Computed values

compound & symmetry & functional & enthalpy of formation [eV atom⁻¹] \\
\hline
intermetallic Ir$_{3}$In$_{2}$Al & No. 123 & r²SCAN & -0.4 \\